Simulation summary

[PET-OMAD-S (machine-learned potential)] Ag2TeS (space group Cmc21), neutral H interstitial, 32-atom cell, from the pure elements: E_form = 0.4 eV
[WC] SrAuP (space group No. 47), point defect v_Sr (q = 0) (next to 4 Au and 8 P), 24-atom supercell, elemental reference states (remark: doubtful: it includes the strain energy of another functional's geometry): E_form = 4.1 eV
[PET-OMat-S (machine-learned potential)] Rb₅H₃Cl₂ (space group No. 12), point defect v_Rb (q = 0) (12-fold site), 30-atom supercell, elemental reference states: E_form = 1.7 eV
[r²SCAN+D4] Ag2CuAl4 (space group Imm2), neutral Al vacancy (next to 5 Ag, 3 Al and 4 Cu), 35-atom cell, from the pure elements (remark: doubtful: it includes the strain energy of another functional's geometry): E_form = 0.9 eV
[PBEsol] La₂CuAl₃ (space group No. 194), point defect v_Cu (q = 0), 36-atom supercell, elemental reference states: E_form = 1.7 eV
[r²SCAN+SOC] In₄Ga₂N₅As (space group No. 1), point defect Gaᵢ (q = 0), 24-atom supercell, elemental reference states (remark: doubtful: it includes the strain energy of another functional's geometry): E_form = 3.1 eV
[r2SCAN] K₂NaCdF₆ (space group No. 87), point defect v_F (q = 0) (4-fold site), 30-atom supercell, elemental reference states: E_form = 0.6 eV
[HSE06] Ba2CuTeO6 (space group I4/mmm), neutral H interstitial, 30-atom cell, from the pure elements (remark: doubtful: it includes the strain energy of another functional's geometry): E_form = 0.3 eV
[SOGGA] Ti₃W₅ (space group No. 12), point defect Cᵢ (q = 0), Ti-rich limit, 24-atom supercell (remark: doubtful: it includes the strain energy of another functional's geometry): E_form = -1.0 eV
[PBEsol] La₂Ag₃CuSn₄ (space group No. 115), point defect Cu_Ag (q = 0) (5-fold site), 30-atom supercell, elemental reference states: E_form = -0.1 eV
[PBEsol] Hf₂PdH₂ (space group No. 139), point defect v_Hf (q = 0), 25-atom supercell, elemental reference states: E_form = 2.0 eV
[SevenNet-l3i5 (machine-learned potential)] ZrTi2Pt9 (space group P4/mmm), neutral Pt-on-Ti antisite, 24-atom cell, from the pure elements: E_form = 3.1 eV